Computed values

Y$_{6}$Co$_{4}$NiPd (I4/mmm) by PET-OMat-S (machine-learned potential) => volume 19.4 Å³/atom